DFT results

K₃Sc₃Zr₂O₁₀ (#63) | r2SCAN+rVV10 | net magnetic moment μ: 0.00 μB/atom
BaRu₂Sb₂ (#139) | r2SCAN+rVV10 | net magnetic moment μ: 0.00 μB/atom
AcO(N₃) (#129) | r2SCANh | net magnetic moment μ: 0.00 μB/atom
SrMn₂H₆ (#191) | r2SCAN meta-GGA | net magnetic moment μ: 0.00 μB/atom
PbU2O4Cl4 (P21/m) | r2SCAN+rVV10 (remark: the magnetic order is undecided) | net magnetic moment μ: 0.00 μB/atom
dibarium ferrite (#4) | r2SCAN meta-GGA | net magnetic moment μ: 0.00 μB/atom
Ti₄WSi₃ (#140) | DFT (PBE) | net magnetic moment μ: 0.00 μB/atom
Sb2SeS2 (Pnma) | HSEsol | net magnetic moment μ: 0.00 μB/atom
Ti₂Co₃Ni₃ (#194) | r2SCAN meta-GGA | net magnetic moment μ: 0.36 μB/atom
WIr₃ (#221) | DFT (PBE) | net magnetic moment μ: 0.00 μB/atom
BaRuSi (P4/nmm) | DFT (PBE) | net magnetic moment μ: 0.00 μB/atom
sodium trithiophosphate (#36) | r2SCAN meta-GGA | net magnetic moment μ: 0.00 μB/atom
NaAgGa₂Te₄ (#119) | HSEsol | net magnetic moment μ: 0.00 μB/atom
BaMg₂P₂ (#139) | HSEsol | net magnetic moment μ: 0.00 μB/atom
cadmium(II) hydroxide (#8) | r2SCAN+rVV10 | net magnetic moment μ: 0.00 μB/atom
ordered Zr₂.₂₅Ti₀.₇₅Al (#187) | r2SCAN meta-GGA | net magnetic moment μ: 0.00 μB/atom
AuInSe2 (Ibam) | r2SCAN+rVV10 | net magnetic moment μ: 0.00 μB/atom
La₃Pb (#221) | r2SCAN meta-GGA | net magnetic moment μ: 0.28 μB/atom
LiMn₅O₆ (#21) | r2SCAN+U | net magnetic moment μ: 0.33 μB/atom
Fe₄Co₂SiP (#115) | r2SCAN+rVV10 | net magnetic moment μ: 1.38 μB/atom
rubidium metaborate (#36) | r2SCAN+rVV10 | net magnetic moment μ: 0.00 μB/atom
Ba₄MnFe₃O₁₂ (#204) | DFT (PBE) | net magnetic moment μ: 0.45 μB/atom
GdRhZn (#62) | r2SCAN meta-GGA | net magnetic moment μ: 0.00 μB/atom
Ag2YBiS4 (Imma) | r2SCAN meta-GGA | net magnetic moment μ: 0.00 μB/atom
WO3 (Pnma) | r2SCAN+rVV10 | net magnetic moment μ: 0.00 μB/atom
Si₄B₂O₁₁ (#115) | DFT (PBE) | net magnetic moment μ: 0.00 μB/atom
ordered La₂SnBr₀.₅Cl₁.₅ (#164) | r2SCAN+rVV10 | net magnetic moment μ: 0.00 μB/atom
UOCl₄ (#87) | r2SCAN+rVV10 | net magnetic moment μ: 0.00 μB/atom
NaSbSe₂ (#194) | r2SCAN+rVV10 | net magnetic moment μ: 0.00 μB/atom
MnRh₂TeSe₃ (#44) | r2SCAN+rVV10 | net magnetic moment μ: 0.00 μB/atom
barium polonide (#225) | r2SCAN meta-GGA | net magnetic moment μ: 0.00 μB/atom
CsNpO4 (P21/c) | DFT (PBE) | net magnetic moment μ: 0.00 μB/atom